Ni2B (I4/mcm) was studied in optB88-vdW//rev-vdW-DF2 (remark: not checked against measurements), where its harmonic formation enthalpy at 298 K equals -0.250 eV per atom.
B2O3-I was studied in optB88-vdW//rev-vdW-DF2 (remark: not checked against measurements; has imaginary modes), where its heat of formation at 298 K from α-rhombohedral boron and O2 gas at 1 bar, with harmonic phonons equals -2.526 eV per atom.
Ti4O7 (P-1) was studied in rev-vdW-DF2 (remark: not checked against measurements; open d shells are described poorly without a U), where its enthalpy of formation at 298 K from solid Ti and O2 gas at 1 bar (harmonic approximation) equals -3.152 eV per atom.
Within rev-vdW-DF2, palladinite (PdO) (remark: not checked against measurements; counts from a falsely ferromagnetic state of an element) is found to have an enthalpy of formation at 298 K from solid Pd and O2 gas at 1 bar (harmonic approximation) of -0.544 eV per atom.
Within r2SCAN+rVV10//rev-vdW-DF2, Cu2O (Pn-3m) (remark: not checked against measurements) is found to have an enthalpy of formation at 298 K from solid Cu and O2 gas at 1 bar (harmonic approximation) of -0.483 eV per atom.
Pt5P2 (C2/c) was studied in r2SCAN+rVV10//rev-vdW-DF2 (remark: not checked against measurements), where its ΔfH at T = 298 K, harmonic, referenced to Pt(s) + black P equals -0.433 eV per atom.
Within RPBE//rev-vdW-DF2, Nb3B2 (P4/mbm) (remark: not checked against measurements) is found to have a harmonic formation enthalpy at 298 K of -0.665 eV per atom.
Within RPBE//rev-vdW-DF2, TiP2 (Pnma) (remark: not checked against measurements) is found to have a ΔfH at T = 298 K, harmonic, referenced to Ti(s) + black P of -0.811 eV per atom.
Within optB88-vdW//rev-vdW-DF2, Co3B (Pnma) (remark: not checked against measurements; a lower electronic state may exist) is found to have a harmonic formation enthalpy at 298 K of -0.165 eV per atom.
Within r2SCAN+rVV10//rev-vdW-DF2, AlB2 (P6/mmm) (remark: not checked against measurements) is found to have a harmonic formation enthalpy at 298 K of -0.061 eV per atom.
orthorhombic MoF6 was studied in rev-vdW-DF2 (remark: not checked against measurements; has imaginary modes), where its enthalpy of formation at 298 K from solid Mo and F2 gas at 1 bar (harmonic approximation) equals -2.561 eV per atom.
Within rev-vdW-DF2, NiB (Cmcm) (remark: not checked against measurements) is found to have a harmonic formation enthalpy at 298 K of -0.250 eV per atom.
orthorhombic WO2 (Pnma) was studied in RPBE//rev-vdW-DF2 (remark: not checked against measurements), where its enthalpy of formation at 298 K from solid W and O2 gas at 1 bar (harmonic approximation) equals -1.698 eV per atom.
Within RPBE//rev-vdW-DF2, Ti7P4 (C2/m) (remark: not checked against measurements) is found to have a ΔfH at T = 298 K, harmonic, referenced to Ti(s) + black P of -1.119 eV per atom.
Within optB88-vdW//rev-vdW-DF2, IrP2 (P21/c) (remark: not checked against measurements) is found to have a ΔfH at T = 298 K, harmonic, referenced to Ir(s) + black P of -0.713 eV per atom.
MoI2 (Cmce) was studied in RPBE//rev-vdW-DF2 (remark: not checked against measurements), where its enthalpy of formation at 298 K from solid Mo and I2 gas at 1 bar (harmonic approximation) equals -0.375 eV per atom.
Cu2Al3 (P-3m1) was studied in r2SCAN+rVV10//rev-vdW-DF2, where its harmonic formation enthalpy at 298 K equals -0.186 eV per atom.
Within optB88-vdW//rev-vdW-DF2, Co23B6 (Fm-3m) (remark: not checked against measurements; a lower electronic state may exist) is found to have a harmonic formation enthalpy at 298 K of -0.135 eV per atom.
Within RPBE//rev-vdW-DF2, Mn5Si3-type Zr5Si3 (P63/mcm) is found to have a harmonic formation enthalpy at 298 K of -0.815 eV per atom.
Within RPBE//rev-vdW-DF2, Zr3P (P42/n) (remark: not checked against measurements) is found to have a ΔfH at T = 298 K, harmonic, referenced to Zr(s) + black P of -0.866 eV per atom.
Zr2Zn (I4/mmm) was studied in r2SCAN+rVV10//rev-vdW-DF2 (remark: not checked against measurements; has imaginary modes), where its harmonic formation enthalpy at 298 K equals -0.209 eV per atom.
Within RPBE//rev-vdW-DF2, Ta3B2 (P4/mbm) (remark: not checked against measurements) is found to have a harmonic formation enthalpy at 298 K of -0.683 eV per atom.
Within r2SCAN+rVV10//rev-vdW-DF2, Nb2B3 (Cmcm) (remark: not checked against measurements) is found to have a harmonic formation enthalpy at 298 K of -0.845 eV per atom.
Within r2SCAN+rVV10//rev-vdW-DF2, TaBr5 (Pnma) (remark: not checked against measurements) is found to have an enthalpy of formation at 298 K from solid Ta and Br2 gas at 1 bar (harmonic approximation) of -1.291 eV per atom.
Within r2SCAN+rVV10//rev-vdW-DF2, Ni5P4 (P63mc) (remark: not checked against measurements) is found to have a ΔfH at T = 298 K, harmonic, referenced to Ni(s) + black P of -0.514 eV per atom.
Ni3Si2 (Cmcm) was studied in r2SCAN+rVV10//rev-vdW-DF2, where its harmonic formation enthalpy at 298 K equals -0.514 eV per atom.
Within rev-vdW-DF2, CaF2-type PtAl2 is found to have a harmonic formation enthalpy at 298 K of -0.897 eV per atom.
ZrZn (Pm-3m) was studied in r2SCAN+rVV10//rev-vdW-DF2 (remark: not checked against measurements), where its harmonic formation enthalpy at 298 K equals -0.336 eV per atom.
Zr3Si (P42/n) was studied in rev-vdW-DF2, where its harmonic formation enthalpy at 298 K equals -0.572 eV per atom.
B2 RuAl was studied in optB88-vdW//rev-vdW-DF2, where its harmonic formation enthalpy at 298 K equals -0.647 eV per atom.
Within optB88-vdW//rev-vdW-DF2, C15 ScAl2 is found to have a harmonic formation enthalpy at 298 K of -0.504 eV per atom.
Within RPBE//rev-vdW-DF2, Ta2Si (I4/mcm) is found to have a harmonic formation enthalpy at 298 K of -0.550 eV per atom.